DFT results

Crystal, Symmetry, System, Theory, Remark, Result
the aqueous cleavage of the Ge-O bond of Ge(OH)2F-OGe(OH)3 (a cluster model of GeO2) by HF2⁻, -, "3 further explicit waters, etchant at 1 mol/L, associative path", ωB97M-V/C-PCM//B3LYP-D4, this method missed its lab check, "Gibbs energy of the reactant complex relative to the separated reactants (25 °C) 6.2 kJ/mol; Gibbs energy of the first transition state relative to the separated reactants (Ge-F forms and H transfer, 25 °C) 15.8 kJ/mol; Gibbs energy of the first intermediate relative to the separated reactants (adduct, 25 °C) -32.2 kJ/mol; Gibbs energy of the second transition state relative to the separated reactants (Ge-F forms and H transfer, 25 °C) 9.7 kJ/mol; Gibbs energy of the second intermediate relative to the separated reactants (adduct, 25 °C) -15.7 kJ/mol; Gibbs energy of the third intermediate relative to the separated reactants (adduct, 25 °C) -25.2 kJ/mol"
isolated neutral Cu–Xe atom pair, -, "pair energy minus the sum of the isolated-atom energies, lowest state found", scalar-relativistic PBE0, not checked against measurements, interaction energy (0.7 Å apart) 733.2 eV; interaction energy (0.8 Å apart) 443.4 eV; interaction energy (0.9 Å apart) 268.5 eV; interaction energy (1 Å apart) 164.7 eV; interaction energy (1.1 Å apart) 103.3 eV; interaction energy (1.2 Å apart) 66.12 eV
amorphous In-Zn mixed oxide with a molar In-to-Zn ratio of 1:1, -, "O atom (bonded to 2 In and 2 Zn at 1.90 to 2.21 Å), pristine structure from quench run 4", r2SCAN with semicore states, such values missed their lab check; a learned potential made the glass, quadrupole coupling C_Q of ¹⁷O -0.85 MHz
atomic N adsorbed on bare anatase TiO2(101), -, surface concentration 0.86E14 cm-2, r2SCAN+rVV10, -, shortest bond from adsorbate N to surface Ti 1.96 Å; shortest bond from adsorbate N to surface O 1.31 Å
diamond cubic elemental silicon, -, "In_Si–S_Si center, charge +1, atom: Si with 3 Si at 2.35 to 2.37 Å and 1 S at 2.36 Å, 2.4 Å from the defect", PBEsol ΔSCF on r2SCAN geometries, "such values missed their lab check; one k-point can split like atoms by about 0.3 eV; the frozen core may make Si's shifts 10 to 20% too large; less sure, as charge may have moved towards the hole", core-level Si 2p binding-energy shift (relative to the perfect crystal) 1.14 eV
a-SiO₂ slab with 4.1 surface OH per nm², -, "reaction [C4H9O3P]H* + HfI4 → [C4H9O3P]HfI3* + HI at a full inhibitor layer of butylphosphonic acid (bound by BuPO3H2 + OH* → PC4H10O3* + H2O; 3.4 per nm²), 1.45 nm² surface unit cell, gas-phase pressure of 10 Pa", transition-state theory on rev-vdW-DF2//r2SCAN+rVV10, not checked against measurements; a chelated product may be lower; one patch of a glass that a learned potential made; the slab has a lower form; with estimated vibrations, log10 of the reverse rate constant in s⁻¹ (250 °C) 10.8; Arrhenius activation energy of desorption of the gaseous product (250 °C) 0.51 eV; log10 of the rate constant of desorption of the gaseous product in s⁻¹ (250 °C) 11.3
the gas-phase dissociative ionization e⁻ + COCl2 → ClCO + Cl⁺ + 2 e⁻, -, -, r2SCAN-D4//ωB97X-D3(BJ), not checked against measurements, thermochemical threshold energy at 0 K 16.30 eV
Pt (platinum), "Fm3̄m, cubic", "freestanding [111]-oriented nanowire, 0.44 nm in diameter,, 7 atoms per unit cell", GGA-PBEsol, this method missed its lab check on elements' work functions, work function 5.18 eV
bixbyite In2O3, Ia-3, "Si on In's site next to interstitial O, in its lowest form at each charge", r2SCAN meta-GGA, the supercell may bias an open shell's anisotropy; not checked against measurements, "lowest principal value of the elastic dipole (positive if it expands the crystal) (charge +2, Fermi level at the valence band top) -9.8 eV; middle principal value of the elastic dipole (positive if it expands the crystal) (charge +2, Fermi level at the valence band top) -3.6 eV; highest principal value of the elastic dipole (positive if it expands the crystal) (charge +2, Fermi level at the valence band top) 3.9 eV"
"Hf single atom on pristine 1H-phase WSe₂ monolayer, free-standing", -, -, HSE06+rVV10 on r2SCAN+rVV10 geometries, "the same calculation in r2SCAN+rVV10 missed its lab check; the highest hop lies on one face, not in the crossing", energy relative to the free atom (at the transition state for passing through) -1.28 eV
amorphous indium gallium zinc oxide with an atomic ratio of In:Ga:Zn = 1:3:2, -, "O atom (bonded to 1 Ga and 2 Zn; 3.09 Å from the defect) at an O vacancy (charge 0; the missing O was bonded to 1 In, 1 Ga and 1 Zn; nearest metals Zn at 1.7 Å, In at 2.0 Å, Ga at 2.6 Å, Zn at 3.2 Å and Ga at 3.6 Å)", LAK on r2SCAN geometries, such values missed their lab check; a learned potential made the glass, quadrupole coupling C_Q of ¹⁷O 4.65 MHz
O adatoms on the Si-terminated (011) surface of PtSi (axes b < a < c), -, lateral cell area: 1.58 nm², rev-vdW-DF2, not checked against measurements; the surface itself rearranges, "mean formation energy per adsorbate (5.1 per nm², against O2(g)) -3.00 eV"
3C-carborundum, "F4̄3m, cubic", Wᵢ, r2SCAN with HSE06 band edges, a lower state may be missing, zero phonon line (hole capture at charge +1) 1.14 eV; relaxation energy (hole capture at charge +1) 0.34 eV; mean phonon energy (hole capture at charge +1) 69 meV; lower bound on the Huang Rhys factor (hole capture at charge +1) 5.0; classical barrier to nonradiative capture (hole capture at charge +1) 0.47 eV; emission width at 300 K (hole capture at charge +1) 0.39 eV
GeH + O⁺ + 2e⁻ channel in the electron ionization of gas-phase Ge(O)H, -, -, ωB97M-V//ωB97X-D3(BJ), not checked against measurements, thermochemical threshold energy at 0 K 18.21 eV
Si₃N₄ (trisilicon tetranitride), -, "N primary knock-on atom (PKA), β-phase Si₃N₄, 20.6 eV primary knock-on atom from a site off the C3 axes, 3-fold coordinated by Si, 182-atom simulation cell at 0 K, launched roughly 3° off the direction that stretches one of its bonds, 54° from head-on with a bonded neighbour, 93° to the c-axis, aimed to miss the N atom 4.2 Å ahead by 0.2 Å, one run", RPBE on r2SCAN geometries, not checked against measurements, potential energy over the perfect crystal's (at the trajectory's highest frame) 15.61 eV
amorphous InGaZnO4 (cooled at 3 K/ps), -, "O atom (neighbours Zn at 1.97 Å (which has 4 O), Zn at 1.98 Å (4 O), In at 2.22 Å (6 O), In at 2.35 Å (5 O); 2.48 Å from the defect) at an O vacancy holding one H (charge +1; as H on metal; the missing O was bonded to 2 In and 1 Zn; nearest metals Zn at 2.1 Å, In at 2.1 Å, In at 2.1 Å, Ga at 3.0 Å and Zn at 3.5 Å)", r2SCAN meta-GGA, such values missed their lab check; a learned potential made the glass, quadrupole coupling C_Q of ¹⁷O -4.22 MHz; field-gradient asymmetry η 0.67
gaseous Ga(CH2SiMe3)Cl2, -, name: dichloro(trimethylsilylmethyl)gallium, B2GP-PLYP-D3(BJ)//ωB97X-D3(BJ), -, vertical ionization energy 10.13 eV
anatase TiO2 with 2 Mg for Ti and 2 O vacancies in 8 formula units, -, "lowest arrangement found, stress-free, space group P21, the ideal anatase cell's axes a ≤ b, single domain at 0 K and fixed strain", DFT-LDA, the same calculation in r2SCAN+rVV10 missed its lab check; the anatase cell is probably only metastable; the anatase cell is partly reconstructed, mean static permittivity 18.4; static permittivity along a 15.6; static permittivity along b 17.9; static permittivity along c 21.9
"W (110), bare", -, "HfCl4 adsorbed on a full inhibitor layer of butylphosphonic acid (bound by BuPO3H2 → PC4H10O3* + ½ H2; 5.4 per nm²), slab cell with a surface area of 1.48 nm²", optB88-vdW//r2SCAN+rVV10, not checked against measurements; the reference layer relaxed to a lower form, molecular adsorption energy (negative if bound) -0.58 eV
reaction Ti(CH3CH(CH2)CH3)F3* → Ti(CH3C(CH2)CH3)F3* + H* on Al-terminated γ-TiAl(110), -, -, rev-vdW-DF2, this method puts whole depositions too far uphill, reaction energy (each species adsorbed separately) 0.18 eV
gas-phase reaction Zr(OMe)3(OtBu) → Zr(OMe)2(OtBu) + OMe, -, -, ωB97M(2)//PBE0-D3(BJ), not checked against measurements, bond dissociation enthalpy at 298 K 467.7 kJ/mol
the gas-phase dissociation Ru(OH)4 → Ru(OH)3 + OH, -, -, B2GP-PLYP-D3(BJ)//ωB97X-D3(BJ), not checked against measurements, bond dissociation energy at 0 K 2.92 eV
gaseous IrOBr, -, name: bromooxoiridium, PBE0-D3(BJ)//ωB97X-D3(BJ), not checked against measurements; a ground state's spin is unsure, adiabatic electron affinity 2.68 eV; anion vertical detachment energy 2.77 eV
adsorbate-free m-HfO₂(1̄11), -, "ligand transfer O* + TiF4 → O-TiF3* + F*, which hands F to a top Hf atom (originally bonded to 6 O), A = 1.31 nm² per surface cell", transition-state theory on ωB97M-V//r2SCAN+rVV10, not checked against measurements; a higher saddle may lie on the way; the barrier may be largely the molecule's release from another site, "log10 of the rate constant of crossing the barrier in s⁻¹ (from the adsorbed state, 150 °C) 9.8; log10 of the rate constant of crossing the barrier in s⁻¹ (from the adsorbed state, 250 °C) 10.6; log10 of the rate constant of crossing the barrier in s⁻¹ (from the adsorbed state, 350 °C) 11.1"
pair of neutral N atoms in vacuum, -, most stable electronic state found within the spin-unrestricted approach, scalar-relativistic r2SCAN, -, expectation value of S² (0.05 Å apart) 2.02; expectation value of S² (0.07 Å apart) 0.00; expectation value of S² (0.1 Å apart) 0.00; expectation value of S² (0.125 Å apart) 0.00; expectation value of S² (0.15 Å apart) 0.00; expectation value of S² (0.2 Å apart) 0.00
gas-phase dissociation W(C2Me2)(CO)4 → W(CO)4 + MeC≡CMe, -, C2Me2: 2-butyne, PBE0-D3(BJ)//ωB97X-D3(BJ), not checked against measurements, bond dissociation energy at 0 K 2.53 eV
amorphous indium gallium zinc oxide with an atomic ratio of In:Ga:Zn = 2:1:2, -, "O atom (neighbours Zn at 1.95 Å (which has 5 O), Zn at 2.10 Å (5 O), Zn at 2.11 Å (5 O), In at 2.22 Å (6 O)), quenched, defect-free, sample ID 3, 1 eV broadening applied, energy calibrant: measured ZnO peak", r2SCAN with half a core hole, not checked against measurements; a learned potential made the glass, peak cross-section of the O K-edge absorption (1st of 4 peaks) 1.39 Mb; peak cross-section of the O K-edge absorption (2nd of 4 peaks) 0.79 Mb; peak cross-section of the O K-edge absorption (3rd of 4 peaks) 0.74 Mb; peak cross-section of the O K-edge absorption (4th of 4 peaks) 0.55 Mb
gaseous Y(tBu)Cl2, -, name: (tert-butyl)dichloroyttrium, ωB97M-V without VV10//ωB97X-D3(BJ), -, dipole moment 2.95 D
Ta (elemental tantalum), "Im3̄m, cubic", "nickel diffusion by exchange with a vacancy, Ta-site substitutional–vacancy pair, vacancy also on the Ta site", RPBE on r2SCAN geometries, not checked against measurements, migration barrier (in all three dimensions) 1.28 eV; top of the highest hop in which the guest moves (above the lowest guest-vacancy pair) 1.28 eV; solute-vacancy binding energy (positive if they attract) 0.38 eV
PBr₃⁺ formation from gas-phase POBr₃ (e⁻ + POBr₃ → PBr₃⁺ + O + 2e⁻), -, -, B2GP-PLYP-D3(BJ)//ωB97X-D3(BJ), not checked against measurements, thermochemical threshold energy at 0 K 14.31 eV
dissociative electron attachment to gas-phase LaF yielding F⁻ and La, -, -, CCSD(T)//ωB97X-D3(BJ), "not checked against measurements; includes a large, rough spin-orbit shift; spin-contaminated; an atom's spin-orbit lowering may be too small", thermochemical threshold energy at 0 K 3.27 eV
the gas-phase reaction TiCl3(NC4H8) → TiCl3 + NC4H8, -, NC4H8: pyrrolidino, CCSD(T)//PBE0-D3(BJ), not checked against measurements, bond dissociation enthalpy at 298 K 321.1 kJ/mol